First-principles data

At the r2SCAN level, Y2TiMoO8 [I-4] shows an E_f of -3.3 eV atom⁻¹.